Computed values

At the optB86b-vdW level, bilayer MoS2 (0° twist, sliding from AbA BcB to AbA CaC) (at -4% biaxial strain, sites lettered from the bottom, anions in capitals) (remark: not checked against measurements) shows an ideal interlayer shear strength of 463 MPa.